DFT results

[PBE] BaPbTi2O6 [No. 25], on the lattice of SrPbTi2O6: low-frequency dielectric constant = 31.0
[SevenNet-0+D3(BJ) (machine-learned potential)] Li3SrScTe4 [No. 215]: average volume per atom = 32.8 Å3/atom